Q: What does HSE06 give for CdZnGe2As4 in I-4 (+0.8% uniaxial strain along [001])?
A: The calculated band gap is 0.72 eV.

Q: What does HSE06 give for scheelite-type BaWO4 in I41/a (-1% biaxial strain in the (100) plane)?
A: The calculated band gap is 6.32 eV.

Q: What does PBEsol+D3(BJ) give for SrSnO₃ (strontium stannate) in #74?
A: The calculated band gap is 1.72 eV.
As measured, SrSnO3 (Pnma) has a band gap of 4.0 eV (approximate value).

Task: estimate the r²SCANh result for ordered Cu₂HgSn₀.₅Ge₀.₅Se₄ in #38 (+0.75% shear strain between [010] and [100]).
Answer: calculated band gap 0.30 eV

Task: estimate the AM05 result for bcc silver (at 5 GPa).
Answer: calculated band gap 0.00 eV
Experiment gives Ag (Fm-3m) at ambient pressure a band gap of 0 eV (a metal, no gap).

Task: estimate the HSE06+D3(BJ) result for TaW3SSe7 in P3m1 (-1.5% uniaxial strain along [11-20], other dimensions held).
Answer: calculated band gap 0.00 eV

Task: estimate the evGW0@r²SCAN result for GaAs5Se6Te3 in P3m1 (-1.5% biaxial strain in the (0001) plane).
Answer: calculated band gap 0.33 eV

Q: What does TASK give for SrBa₂PbTe₄ in #10?
A: The calculated band gap is 3.12 eV.

Task: estimate the DD-PBE0 result for BeCaO₂ in #122 (+1% biaxial strain in the (001) plane).
Answer: calculated band gap 7.51 eV

Q: What does HSE03 give for ordered Zr₀.₂₅Ti₀.₇₅S₂ in #12?
A: The calculated band gap is 0.61 eV.

Q: What does r2SCAN give for Ni₂Cu₃Pt₃Al₂ in #6?
A: The calculated band gap is 0.00 eV.

Q: What does rMS-RPBEl give for BaAu2Al2 in C2/m (at 0.5 GPa)?
A: The calculated band gap is 0.00 eV.

Q: What does HSE06 give for RhAg₇ in #225?
A: The calculated band gap is 0.00 eV.

Task: estimate the DD-r²SCANH result for K₄Au₂PBi in #38 (-1% uniaxial strain along [100]).
Answer: calculated band gap 1.79 eV

Task: estimate the r2SCAN result for SmCuGe in #129 (remark: not the ground state).
Answer: calculated band gap 0.00 eV

Task: estimate the HSE06+D3(BJ) result for LiCoCl₃ in #36 (spins ferromagnetic).
Answer: calculated band gap 4.13 eV

Q: What does HSEsol give for Ni₂Co₄Al₃ in #164?
A: The calculated band gap is 0.00 eV.

Task: estimate the HSE06 result for Ti₄InO₃ in #194.
Answer: calculated band gap 0.00 eV

Task: estimate the PBEsol+DMFT result for Zr₄RuN₄ in #87.
Answer: calculated band gap 0.00 eV

Q: What does PBE0 give for Ge₂N₂O in #36 (+1.5% uniaxial strain along [100])?
A: The calculated band gap is 5.13 eV.

Task: estimate the HSE06 result for KMnCl3 in Pm-3m (-1% biaxial strain in the (111) plane).
Answer: calculated band gap 5.42 eV

Q: What does optB88-vdW give for LiVPtZn in F-43m (remark: doubtful: the gap is so narrow that the bands may be crossed or inverted)?
A: The calculated band gap is 0.04 eV.

Task: estimate the HSE06 result for TlHCl₂ in #11.
Answer: calculated band gap 4.42 eV

Task: estimate the MN15 result for ZnHg3S4 in R3m.
Answer: calculated band gap 2.16 eV